Simulation summary

clean (100)-oriented TiN surface, reaction Ru(EtCp)(NC4H4) → Ru(NC4H4)* + EtCp* (Ru(EtCp)(NC4H4) = (ethylcyclopentadienyl)(pyrrolyl)ruthenium), 1.16 nm² periodic slab model / r2SCAN+rVV10 (remark: this method missed its lab check on barriers; a lower, reacted state exists; crowded by its periodic images) / activation barrier from the adsorbed state 1.66 eV